Formula; Symmetry; Case; Method; Remark; Electron affinity [eV]
CsPdO6I (11-20); P312; 7.7-Å-thick slab; r2SCAN+D3(BJ)-ATM; -; 5.8
Mg2CdZnS4; Cm; (010) surface, 4.0 Å film; DFT-LDA; -; 3.6
MgHg2Zn2Te5 (11-20); R3m; 6.7-Å-thick slab; HISS; -; 3.6
Cs3AuGe4 (100); Pmmn; 17.8-Å-thick slab; HISS; -; 2.0
WMoSSe3; Pmc21; nanosheet, 1-layer; DFT-LDA; doubtful; 4.1
ZnAs2F12; P-1; nanosheet, 1-layer; SCAN+rVV10; -; 6.1
titanium trisulfide (TiS3); Cmcm; nanosheet, 1-layer; HLE17; -; 6.3
Pt3SeS5; -; Sb atom occupying a Pt lattice site (Sb_Pt) (next to 6 S) in a sheet, 1/9 substitution; HISS; doubtful; 4.3